First-principles data

ordered Al₀.₅In₀.₅B₃N₂P₂ in Pm was studied in r2SCAN+D3(BJ) (remark: doubtful: the cell and its end members may not have kept one structure), where its mixing enthalpy with respect to P21/m InB₃N₂P₂ and P21/m AlB₃N₂P₂ equals 15.78 meV/atom.